Calculated properties

| Crystal | Space group | Method | Result |
|---|---|---|---|
| Ca5Si2As6 | Pbam | r²SCAN | theoretical minimum direct band gap 0.29 eV |
| GdTeI | Pmmn | r2SCAN+rVV10 shifted to the HSE06 gap | real part of the refractive index for E ∥ a at 589 nm 2.80; refractive index n_b at 589 nm 3.05; index of refraction along c at a wavelength of 589 nm 2.60 |
| Zr2MnPd | P4/mmm | r²SCAN | mean atomic volume 18.6 A^3/atom |
| La2Ir3AuGa4 | P-4m2 | r²SCAN | intraband plasma frequency 3.87 eV; √⟨v_F²⟩ 4.07 ×10⁵ m/s; ρ·λ 14.2 ×10⁻¹⁶ Ω m²; minimum unscreened plasma frequency 2.55 eV; largest principal value of ω_p 4.39 eV; ρλ along the most favorable axis 11.3 ×10⁻¹⁶ Ω m² |